Computed values

r2SCAN+rVV10 gives the reaction C4H9S* + H2 → BuSH + H* at a full inhibitor layer of butanethiol (bound by BuSH → C4H9S* + ½ H2; 5.9 per nm²) on clean (110) surface of molybdenum (1.54 nm² of surface per supercell) a TS imaginary frequency (lower bound) of 566 cm^-1 and a ΔZPE‡ relative to the separated reactants of 0.05 eV.